Calculated properties

- Si0.5Ge0.5(100)-2×1 with 1 ML of Cl (one on every dimer atom), surface Si atom (bonded to Cl, Si and 2 Ge; 2.1 Å below the surface's top heavy atom; one of 2 alike): PBEsol ΔSCF on r2SCAN+rVV10 geometries (remark: one random arrangement of the alloy) Si 2p3/2 XPS binding energy on the vacuum scale with single-line experimental calibration 106.05 eV, silicon 2p3/2 core-electron binding energy shift (ΔCEBE) from the same level in the substrate 0.69 eV